First-principles data

Compound & Symmetry & System & Theory & Result \\
\hline
Ge2 Si5 Sn7 & R3m & arsenic incorporated on the germanium sublattice (next to 1 Si and 3 Sn), site fraction 1/6 & GAM & density of states within about 0.4 eV of the Fermi energy 0.190 states/eV per atom \\
(10$\bar{1}$0) Co2 Fe2 Ni1 Pt1 surface & P$\bar{3}$m1 & 14.0 Å thick & BEEF-vdW & net magnetization 1.66 μ_B/atom \\